Calculations on Li incorporated on the Zn sublattice in ZnInGaO4 (R3m) (ordered approximant, net defect charge -1 e) with r2SCAN meta-GGA yield a distance from Li to O (the nearest O) of 1.99 Å, a stretching force constant between Li and O (the nearest O) of 1.4 eV/Å², a distance from Li to O (the 2nd to 4th nearest O) of 2.02 Å, a stretching force constant between Li and O (the 2nd to 4th nearest O) of 1.0 eV/Å², a distance from Li to O (the 5th nearest O) of 2.55 Å and a stretching force constant between Li and O (the 5th nearest O) of -0.8 eV/Å².